Computed values

HSE06 predicts that an O vacancy with added 2 H near the interface of orthorhombic Hf0.5Zr0.5O2(100) on amorphous SiO2 (1.8 Å into the orthorhombic Hf0.5Zr0.5O2 from interface 1) (remark: one site in one model; a metastable level; the passivant doesn't stay bonded at the defect; the defect moves or rebonds away from this site; a nearby site is lower; a lower state of another sort isn't counted; this method missed its lab check) has a thermodynamic transition level (+4/+2) with respect to the valence band maximum of orthorhombic Hf$_{0.5}$Zr$_{0.5}$O$_2$ of 3.93 eV.
TASK gives a V_O–NH complex near the o-Hf$_{0.5}$Zr$_{0.5}$O$_2$(100)/a-Al$_2$O$_3$ interface (0.0 Å into the amorphous Al2O3 from interface 1) (remark: one site in one model; the glass itself may hold the carrier; the passivant doesn't stay bonded at the defect; the same calculation in HSE06 missed its lab check) a thermodynamic transition level (+4/+3) with respect to the valence band maximum of orthorhombic Hf$_{0.5}$Zr$_{0.5}$O$_2$ of 0.52 eV and a thermodynamic transition level (+3/+2) with respect to the valence band maximum of orthorhombic Hf$_{0.5}$Zr$_{0.5}$O$_2$ of 0.91 eV.